compound & system & functional & remark & ⟨d⟩ of the stretching bonds [angstrom] \\
\hline
α-cristobalite SiO2(101) with 4.9 single silanols per nm² & band of the symmetric Hf-C stretch of CH bonded to two C and Hf (mixed with the skeletal bend at N bonded to two C and Hf; skeletal bend at HfH bonded to five C, N and O; 2 modes per cell) at the reacting site after the step O-Hf(C5H5)(NMe2)2* → O-HfH(C5H5)(NMe2)* + MeN=CH2 (earlier: HfCp(NMe2)3 binds at O-H and loses NMe2 as HNMe2), 1.6 nm² cell & PBEsol & the product may have lower forms & 2.455 \\
otherwise H-covered Si(110) & band of the antisymmetric Si-H stretch of SiH2 bonded to Cl and Si (one mode per cell) at the reacting site after the step SiH2Cl2(g) → SiH2Cl* + Cl* (at two bonded surface atoms (bare Si and bare Si)), 1.3 nm² cell & PBEsol & the product may have lower forms & 1.497 \\